First-principles data

* melt-quenched amorphous Si₀.₇₉Ca₀.₂₁Ox: r2SCAN+rVV10 (remark: a learned potential made the glass) density 2.43 g/cm³